At the a collision-limit estimate on CCSD(T)//PBE0-D3(BJ) level, the gas-phase reaction BH2(iBu) → BH2 + iBu (remark: not checked against measurements) shows a log10 of an upper bound on the high-pressure rate constant in s⁻¹ at 200 °C of -28.3, a log10 of an upper bound on the high-pressure rate constant in s⁻¹ at 300 °C of -20.1 and a log10 of an upper bound on the high-pressure rate constant in s⁻¹ at 400 °C of -14.3.